Simulation summary

r2SCAN meta-GGA run on Cs3AuSn4 (Pmmn, orthorhombic) finished: net magnetic moment μ = 0.00 μ_B/atom
HSEsol run on Ba2PI (R-3m, rhombohedral) finished: net magnetic moment μ = 0.00 μ_B/atom
r2SCAN meta-GGA run on Ti5Co6Al (Immm, orthorhombic) finished: net magnetic moment μ = 0.40 μ_B/atom
r2SCAN+rVV10 run on Cd2SeS (P-4m2) finished: net magnetic moment μ = 0.00 μ_B/atom
r2SCAN+U run on perovskite TmCrO3 (remark: 4f moments left out) finished: net magnetic moment μ = 0.00 μ_B/atom
HSE06+D3 run on TeS2 (R-3m) finished: net magnetic moment μ = 0.00 μ_B/atom
r2SCAN meta-GGA run on Mo4N3 (Imm2, orthorhombic) finished: net magnetic moment μ = 0.00 μ_B/atom
HSE06 hybrid DFT run on ordered MgSn0.5Si0.5P2 (I-4, tetragonal) finished: net magnetic moment μ = 0.00 μ_B/atom
r2SCAN+rVV10 run on ZrCu6Si2 (P4/mmm, tetragonal) finished: net magnetic moment μ = 0.00 μ_B/atom
r2SCAN+rVV10 run on Ag16Sn7WTe8S16 (Fmm2) finished: net magnetic moment μ = 0.00 μ_B/atom
r2SCAN meta-GGA run on Y2Si2O7 (Fd-3m) finished: net magnetic moment μ = 0.00 μ_B/atom
r2SCAN meta-GGA run on La3CdAlS7 (P63) finished: net magnetic moment μ = 0.00 μ_B/atom
r2SCANh run on Ba15MgZr12Ti4O48 (Cm, monoclinic) finished: net magnetic moment μ = 0.00 μ_B/atom
r2SCAN+rVV10 run on luzonite-type In0.75Ga0.25As (P-43m, cubic) finished: net magnetic moment μ = 0.00 μ_B/atom
r2SCAN+rVV10 run on ZnMoN2 (P6_3mc, hexagonal) finished: net magnetic moment μ = 0.00 μ_B/atom
HSE06+D3 run on Cu2MgGeTe4 (I-42m, tetragonal) finished: net magnetic moment μ = 0.00 μ_B/atom